crystal; system; theory; remark; result
normal Hf-O bond at the orthorhombic Hf0.5Zr0.5O2(100)/amorphous SiO2 interface; 0.2 Å into the orthorhombic Hf0.5Zr0.5O2 from interface 1, total charge 0, reaction: among the atoms of Hf-O + HF, a step that breaks Zr-O, Hf-O, Hf-O, Hf-O, Si-O and F-H and forms Zr-O, Hf-O, Hf-O, Si-F and O-H; HISS; "one path at one site in one model; an end point may not be fully relaxed; not checked against measurements"; EIS relative to neutral site + HF(g) -0.33 eV
regular Al-O bond near the interface of Al2O3 on Ge(001); 0.9 Å into the amorphous Al2O3 from interface 1, the upper (001) face of Ge against Al2O3, total charge 0, reaction: Al-O + HF → Al-F + H-O; HISS; "one path at one site in one model; not checked against measurements"; EIS relative to neutral site + HF(g) -0.30 eV
O vacancy near the interface of SiO2 on a Si0.75Ge0.25(001) layer strained to the Si lattice; 2.0 Å into the amorphous SiO2 from interface 1, total charge 0, reaction: Si-Si + HF → Si-F + H-Si; HISS; "one path at one site in one model; may include a change elsewhere in the stack; not checked against measurements"; "EIS relative to neutral site + HF(g) -0.06 eV; apparent reaction barrier measured from the isolated neutral site and gaseous HF 1.13 eV; final-state energy relative to the isolated neutral site and gas-phase HF -1.82 eV"